First-principles data

## trigonal Al₂Co₃Fe (space group P-3m1)
EAM (force field) results
volume: 12.4 Å³ per atom

## Pt2GaSb (space group Pmn21)
GGA-PBEsol results
volume: 17.7 Å³ per atom